Computed values

| Crystal | Symmetry | System | Theory | Remark | Δω_harm (¹²C→¹³C at defect C) [cm-1] | Harmonic wavenumber shift Δν for ¹⁸O-for-¹⁶O substitution at one oxygen atom 1.45 Å from the defect's carbon [cm-1] |
|---|---|---|---|---|---|---|
| HfO2 | Pca21 | C on O's site next to Zr on Hf's site, charge +1, at a 4-fold site of O, C1 symmetry, local vibrational mode: the only one, mainly a stretch of O-C | r²SCAN | its lab check passed, but had no case like this | -22.7 | -18.1 |